Calculated properties

Q: What does HSE06 on r2SCAN geometries give for an O atom (bonded to 1 In, 1 Ga and 2 Zn; 3.05 Å from the defect) at interstitial H (charge -1; as H on metal; nearest metals In at 1.8 Å, Zn at 1.9 Å, Zn at 2.1 Å, Zn at 2.3 Å and In at 3.2 Å) in a-InGaZnO4 cooled at a rate of 3 × 10¹² K/s (remark: such values missed their lab check; a learned potential made the glass; usually not the lowest form at this charge; includes a lasting rearrangement of the glass)?
A: The C_Q(¹⁷O) is -4.03 MHz.